Simulation summary

[HISS] Pt7In (Fm-3m): compression modulus = 256 GPa
[OFR2] orthorhombic CuGeO3 (Pmma), strained +3% in shear between [001] and [100]: highest spin moment of any atom = 0.649 μB